DFT results

According to RPBE//rev-vdW-DF2, Ru(acac)3 adsorbed on Ru(0001) precovered with 5.7 CO per nm² (1.59 nm² cell, acac: acetylacetonate) (remark: the same calculation in rev-vdW-DF2 missed its lab check on clean surfaces) has an adsorption energy (negative if bound) of 2.27 eV and a change in adsorption energy from the clean surface (positive if weaker) of 1.22 eV.
At the r2SCAN with semicore states level, a Ga atom (bonded to 4 O at 1.84 to 1.87 Å) in amorphous In-Ga-Zn-O (In:Ga:Zn = 1:3:2) (quenched, defect-free, sample ID 6) (remark: such values missed their lab check; a learned potential made the glass) shows a quadrupole coupling C_Q of ⁷¹Ga of 20.9 MHz.
According to r2SCAN ΔSCF on HSE06 geometries, a Si atom (bonded to 3 O at 1.61 to 1.65 Å and 1 C at 1.82 Å; 1.3 Å from the defect's centre; 0.4 Å into the amorphous SiO2 from the interface) at a Si vacancy (charge -2; 0.7 Å into the 4H-SiC from the interface) in a stack of SiO2 film on (11-20)-oriented 4H-SiC (remark: atoms' shifts narrowly missed their lab check; one small model of the interface; atoms move off their sites; not converged with the cell's size; the frozen core made Si's shifts 12% too large in test molecules) has a core-level Si 2p binding-energy shift (relative to the same atom without the defect) of -0.09 eV.
According to ωB97M-V//ωB97X-D3(BJ), the gas-phase dissociation Hf(allyl)(NMe2)3⁻ → Hf(NMe2)3 + allyl⁻ (remark: not checked against measurements) has a dissociation energy at 0 K of 2.69 eV.
At the r2SCAN+rVV10 level, the ligand transfer O* + GeF4 → O-GeF3* + F*, which hands F to a top Zn atom (originally bonded to 3 O) on clean wurtzite ZnO(10-10) surface (1.34 nm² surface cell) (remark: the saddle covers only a later part of the step) shows a Bader charge of the reacting Zn atom at the transition state of 1.34 e, a Bader charge of the reacting O atom at the transition state of -1.28 e, a Bader charge of the reacting Ge atom at the transition state of 2.62 e and a Bader charge of the reacting F atom at the transition state of -0.75 e.
At the r2SCAN+rVV10 on rescaled r2SCAN geometries level, the V_N–I complex in AlTiN2 in I41/amd, No. 141 (I next to 3 Al, 3 Ti and 10 N) (remark: not checked against measurements; the small cell strains the interstitial, raising its energy; the small cell strains the trapped impurity, raising its energy) shows a binding energy of interstitial I to the vacancy (positive if they attract, without zero-point energy) of 5.97 eV and a binding energy of interstitial I to the vacancy (positive if they attract, with zero-point energy from r2SCAN) of 5.97 eV.
According to PBEsol ΔSCF on r2SCAN+rVV10 geometries, an Al atom (in AlCl2; bonded to 2 Cl, and to 2 O of the surface) of reacted AlCl3 (split into AlCl2 (on Ga and O) and Cl (on Ga)) on pristine β-Ga2O3(010) (adsorption density 0.73 nm⁻²) (remark: its lab check passed, but had no case like this; the surface is metastable, as it has a lower form; its calibration, in a metal, may not carry over; other products may be lower) has a core-level Al 2p3/2 binding energy (from the vacuum level of the adsorbate-free surface, calibrated to one measured line) of 80.58 eV.
According to DD-PBE0 on HSE06 geometries, As substituting for N neighboring Ca substituting for Ga (As(N)–Ca(Ga)) in gallium nitride (charge +2, spin 1/2, about C1 symmetry, nucleus: Ga with 3 N at 1.90 to 1.94 Å and 1 As at 2.38 Å, 2.38 Å from the atom with the most spin) has a quadrupole coupling eQVzz/h of ⁶⁹Ga of 33.0 MHz and a net spin on the atom (in its Voronoi cell) of 0.042 electrons.
At the DD-RSH-CAM level, P on Bi's site in rhombohedral Bi2Se3 in R-3m (remark: this method missed its lab check) shows an only stable charge of 0.00 e.
At the PW6B95-D3(BJ)//ωB97X-D3(BJ) level, the gas-phase protolysis AlCl3 + HBr → AlBrCl2 + HCl (remark: the same calculation in ωB97M-V missed its lab check on activation energies; the saddle lies below the separated products) shows an activation enthalpy at 298 K (from separated reactants, singlet path) of -17.1 kJ/mol.
At the ωB97M-V/C-PCM//B3LYP-D4 level, the aqueous-phase oxidation of SiF3-SiH3 (a model cluster for silicon) by ClO⁻ at the Si-Si bond (1 M etchant, 3 extra explicit solvent waters, competing path to the lowest found, oxidation in multiple steps) (remark: this method missed its lab check; rough, as a constrained structure stands in for a saddle; only the oxidant's O transfer was searched, and its Cl transfer may be much faster) shows a Gibbs energy barrier at 25 °C (largest rise from the reactants or any minimum reached first) of 63.7 kJ/mol.
According to ωB97X-D3(BJ), the product adduct in the gas-phase ligand-exchange reaction of Ti(CH3)I3 with Al(CH3)3 to give Ti(CH3)2I2 and Al(CH3)2I (total electron spin 0) has an entropy at 298 K and 1 bar relative to the separated reactants of -162.5 J/(mol K), a I-Al distance (additional bond between the two reactants) of 2.63 Å, a I-Al Mayer bond order (additional bond between the two reactants) of 0.62 and a total Hirshfeld charge on the first reactant's atoms of 0.06 e.